DFT results

InGaZnO4 (#10), nearest-neighbor O_i–H_i pair, Ga and Zn ordered in rows, charge 0, spin 1/2, about C1 symmetry, nucleus: O with 1 Ga at 1.84 Å and 2 Zn at 1.95 to 2.02 Å, 2.33 Å from the atom with the most spin
functional: PBEsol on HSE06 geometries
remark: this charge is never the stable one
isotropic hyperfine parameter a for ¹⁷O: -46.5 MHz
anisotropic ¹⁷O hyperfine coupling constant b (A∥ = a + 2b): -33.9 MHz
oxygen-17 quadrupole coupling constant (QCC): 3.37 MHz
net spin within the atom's Voronoi cell: 0.213 electrons